DFT results

gas-phase reaction Pt(CH₂CHCH₂)₂ + HI → Pt(CH₂CHCH₂)I + CH₃CHCH₂ / PW6B95-D3(BJ)//ωB97X-D3(BJ) (remark: the same calculation in ωB97M-V missed its lab check on activation energies; a run didn't converge) / relative enthalpy ΔH of the singlet TS in step 1 of 2 at 298 K (separated reactants as zero) 28.5 kJ/mol
vacancy-compensated Gd-doped Pca2₁ Hf₀.₂₅Zr₀.₇₅O₂, Gd on 6.25% of cation sites and vacancies on 1.56% of O sites, fully relaxed, one Zr₂₃Hf₇Gd₂O₆₃ SQS, uniform shift-across (SA) switching path through Pbcm, O passing through the cation planes / DFT (r2SCAN) (remark: not checked against measurements) / polarisation switching barrier 146.2 meV per formula unit / energy offset of the reversed-polarization state from the starting state, without dopant migration 3.7 meV per formula unit / switched charge density along c divided by two (Ps) 67.2 μC/cm2
Sc(OH)₂(H₂O)-NHSc(OH)₂(H₂O) in water, reactant state, dash marks the bond to be attacked / B3LYP-D4/C-PCM / internuclear distance of the scissile Sc–N bond to the leaving group 2.185 Å
gas-phase reaction SiHCl(CH₃)₂ + HCl → SiHCl₂CH₃ + CH₄ / ωB97X-D3(BJ) / reacting Si-C bond length in reactant 1 1.86 Å / BO_Mayer(Si–C) of the reacting bond in reactant 1 1.13 / Hirshfeld charge q_Si in reactant 1 0.37 e / bond distance d(H–Cl) (reactant 2, reacting bond) 1.28 Å / Mayer bond order of the reacting H-Cl bond in the second reactant 0.99